compound & case & theory & remark & result \\
\hline
otherwise H-passivated Si(001)-2×1 surface & reaction P(SiH3)3(g) → P(SiH3)2* + SiH3* (dissociative adsorption) at neighbouring atoms of two dimers in one row (bare Si and bare Si), 2.36 nm² cell & ωB97M-V//r²SCAN+rVV10 & not checked against measurements & adsorption energy before reaction (negative if bound) -1.83 eV; ΔE_rxn from the separated reactants to the product -3.25 eV \\
low-cristobalite SiO2(101) with 4.9 single silanol groups per square nanometre & reaction O-VOCl2* + H2O → O-VCl2(OH)2* (addition across a double bond; following O-H* + VOCl3 → O-VOCl2* + HCl; the grafted V is bonded to one O of the surface), 1.63 nm² cell & rev-vdW-DF2//r²SCAN+rVV10 & not checked against measurements & adsorption energy before reaction (negative if bound) -0.70 eV; ΔE_rxn from the separated reactants to the product 0.37 eV; reaction energy relative to the separated reactants, product at the best site found 0.17 eV \\
Ge(100)-(2×1), with one H on each dimer atom & etch step (*Ge)2(*GeH)Ge• + C2F6(g) → (*Ge)2(*GeH)GeF + CF3(CF2)(g) (the dangling bond taking F from C2F6), 1.28 nm² cell & rev-vdW-DF2//r²SCAN+rVV10 & not checked against measurements & reactant adsorption energy (negative if bound) -0.22 eV; overall reaction energy (isolated reactants to isolated products) 0.55 eV; reaction energy from separated reactants to adsorbed products 0.33 eV; desorption energy E_des of the volatile product 0.23 eV \\
a-Si3N4 (4.3 F nm⁻², 4.3 NH nm⁻²) & etch step (*N)2(*NH)SiF + H2O(g) → (*N)(*NH)SiF(OH) + *NH (H2O breaking the Si-N back bond (to *N)), at the Si that starts bonded to F at 1.59, N at 1.69, N at 1.80 and N at 1.84 Å, whose 1.84 Å bond breaks, 1.16 nm² cell & HSE06-D3(BJ)//r²SCAN+rVV10 & not checked against measurements; one patch of a glass that a learned potential made; one site of one small amorphous model; the surface is metastable, as it has a lower form & reactant adsorption energy (negative if bound) -0.61 eV \\
SiC (4H polytype, (000-1) surface, each top C singly F-terminated) & etch step (*Si)3CF + HF(g) → (*Si)2CHF + *SiF (HF breaking the C-Si back bond), 0.98 nm² cell & HSE06-D3(BJ)//r²SCAN+rVV10 & not checked against measurements; on the hexagonally stacked one of this polytype's two terraces & reactant adsorption energy (negative if bound) -0.07 eV \\